{"formula": "orthorhombic lead ferrotantalate", "sg": "Pmm2", "xc": "r2SCAN", "remark": "not the ground state", "lattice constant a [Å]": 3.961, "cell parameter along the b axis [Å]": 8.043, "lattice parameter c [Å]": 4.131, "mass density [g/cm^3]": 9.427, "mean nearest-neighbour distance [Å]": 2.023, "shortest Pb nearest-neighbour distance [Å]": 2.392}
{"formula": "BaPbIn4O8", "sg": "Pm", "xc": "SevenNet-l3i5 (machine-learned potential)", "K_0 [GPa]": 41}
{"formula": "hexagonal GeHf3Nb3Si2", "sg": "P-62m", "case": "keeping the Zr3Hf3GeSi2 lattice", "xc": "PBEsol+DMFT", "maximum long-time d-shell magnetic moment in the paramagnetic phase [μ_B]": 0.094, "largest instantaneous d-shell moment m_inst [μ_B]": 1.720, "mass enhancement m*/m": 1.072}
{"formula": "monoclinic GaNSiSr2", "sg": "P21/m", "xc": "SOGGA11", "enthalpy of formation [eV/atom]": -0.50}
{"formula": "LiZrPdGa", "sg": "P-43m", "xc": "HSE06", "remark": "doubtful: it includes the strain energy of another functional's geometry", "enthalpy of formation [eV/atom]": -0.61}
{"formula": "trigonal Ir3Si2", "sg": "P-3m1", "xc": "vdW-DF3-opt1", "enthalpy of formation [eV/atom]": -0.60}
{"formula": "rhombohedral BiKO6Sn2", "sg": "R3", "xc": "r2SCAN", "K_0 [GPa]": 134}
{"formula": "monoclinic Li2S6SiY2", "sg": "Cc", "xc": "PBEsol", "Θ_D (elastic) [K]": 280.9}
{"formula": "cubic F6MgMnRb2", "sg": "Fm-3m", "case": "alternating spin-up and spin-down (001) planes", "xc": "r2SCAN-L", "remark": "doubtful: it includes the strain energy of another functional's geometry", "E − E_FM (FM-initialized reference) [meV per Mn atom]": -2.34}
{"formula": "orthorhombic NbTa6W5", "sg": "Immm", "case": "(001) plane strained biaxially by -1.5%", "xc": "HISS", "density of electronic states g(E) within roughly 0.4 eV on either side of the Fermi level [states/eV per atom]": 0.702, "average in-plane stress (tensile positive) [GPa]": -4.786}
{"formula": "VFe2Pt2", "sg": "C2/m", "case": "-2% uniaxial strain along [010]", "xc": "PBEsol", "remark": "doubtful", "lattice constant a [Å]": 8.399, "cell parameter along the b axis [Å]": 3.654, "lattice parameter c [Å]": 5.977, "mass density [g/cm^3]": 14.02, "mean nearest-neighbour distance [Å]": 2.602, "shortest Fe nearest-neighbour distance [Å]": 2.607}
{"formula": "cubic AgF3Zn", "sg": "Pm-3m", "xc": "RS-DDH", "calculated bandgap energy [eV]": 5.12}
{"formula": "KUCuS3", "sg": "Cmcm", "case": "+1.5% uniaxial strain along [001]", "xc": "PBEsol+SOC", "density of electronic states g(E) within roughly 0.4 eV on either side of the Fermi level [states/eV per atom]": 0.847, "largest on-site spin moment [μ_B]": 1.637, "maximum magnitude of the site-projected orbital moment [μ_B]": 2.276}
{"formula": "monoclinic AlCuPt2W2", "sg": "P21/m", "case": "-3% biaxial strain in (001), no Poisson relaxation", "xc": "PET-OMAD-S (machine-learned potential)", "E_strained − E_unstrained [meV atom⁻¹]": 44.62, "average in-plane stress (tensile positive) [GPa]": -18.10}
{"formula": "trigonal NbSeTe3W", "sg": "P3m1", "case": "under +2.25% shear between [1-100] and [11-20]", "xc": "r2SCAN+rVV10", "mean nearest-neighbour distance [Å]": 2.710, "shortest W nearest-neighbour distance [Å]": 2.580, "distance from W to its farthest first-shell neighbor [Å]": 2.735}
{"formula": "tetragonal BMgNPd", "sg": "P4/nmm", "xc": "PBEsol", "enthalpy of formation [eV/atom]": -0.63}